Ge2SiC (P-4m2), +2% (001) biaxial strain / PET-MAD-S 1.6 (machine-learned potential) / strain-induced change in total energy 7.381 meV/atom / average of the two in-plane principal stresses (tension taken as positive) 3.494 GPa
Tl2Ga2SeTe3 (Fmm2), +2% (100) biaxial strain / GGA-PBEsol / strain-induced change in total energy 3.423 meV/atom / average of the two in-plane principal stresses (tension taken as positive) 0.996 GPa